rubidium platinum hydride Rb2PtH6 [No. 225]
functional: DD-RSH-CAM
calculated max. energy gap near E_F: 6.646 eV
calculated E_gap (HOMO-LUMO): 6.646 eV

lutetium aluminum niobium oxide Lu2AlNbO7 [No. 8], V_{Lu}[0] defect, 33-atom simulation cell
functional: GGA-PBEsol
calculated max. energy gap near E_F: 3.504 eV
calculated E_gap (HOMO-LUMO): 0.000 eV